Computed values

| Formula | Method | Remark | Result |
|---|---|---|---|
| single NO molecule + free-standing graphene with a 6-atom, single-hexagon pore | HSE06-D3(BJ) on r²SCAN+rVV10 geometries | r2SCAN+rVV10 missed its lab check on the few such cases measured; one such state, which may not be the lowest | energy of the dissociatively chemisorbed state relative to the isolated molecule and sheet -7.85 eV |
| one Ar atom on free-standing graphene with a divacancy | rev-vdW-DF2 on r²SCAN+rVV10 geometries | r2SCAN+rVV10 missed its lab check on the few such cases measured; bonds of the sheet break open; the top is a crossing of two spin states, not a saddle; the spin crossing may be too high; partly strain, at r2SCAN+rVV10's lattice constant | energy at the top of the permeation barrier, measured from the gas-phase level 7.44 eV; permeation barrier from the physisorbed state 7.54 eV |